{"formula": "boron nitride (BN)", "sg": "F-43m, No. 216", "case": "Fe substituting for B, net charge +1 e", "xc": "PBEsol (partly with r²SCAN force constants) + T-matrix", "remark": "not checked against measurements; the defect's scattering is probably a little low; a weak resonance can come from the cell's size; from a small supercell, whose images affect the defect strongly", "resonant frequency of phonon–defect scattering [THz]": 7.5}
{"formula": "reaction C2H2* → 2 CH* on N-terminated ε-TaN(10-11)", "xc": "RPBE//rev-vdW-DF2", "remark": "a much lower path may exist", "barrier height from the adsorbed reactant to the transition state [eV]": 2.25, "transition-state energy relative to the gas-phase reactant [eV]": -0.67}
{"formula": "hydroxylated m-HfO2(-111) slab with 2.3 singly coordinated and 2.3 bridge-bonded OH groups per nm² of surface", "case": "intact adsorbed MoF6, at a coverage of 0.76/nm²", "xc": "r²SCAN on r²SCAN+rVV10 geometries", "remark": "partly dissociated, with a bond stretched by over 18%", "vacuum level (VL) shift due to the adsorbate, referenced to the adsorbate-free surface [eV]": 0.53}
{"formula": "Si0.5Ge0.5 (001) 2x1, clean, fully strained to Si, in-plane strain −2.0%", "case": "reaction SiH4(g) → SiH3* + H* (dissociative adsorption; SiH3 goes to the Si atom and H to the Ge atom) at the two atoms of one dimer (bare Si and bare Ge), 2.36 nm² simulation cell", "xc": "r²SCAN+rVV10", "remark": "one random arrangement of the alloy", "d(Si–Si) at the TS (bond formed) [angstrom]": 2.75, "transition-state interatomic distance of the H–Ge bond made in the reaction [angstrom]": 1.69, "TS bond length of the Si–H bond that is cleaved [angstrom]": 1.72, "lower-bound estimate of the transition structure's imaginary frequency [cm⁻¹]": 245}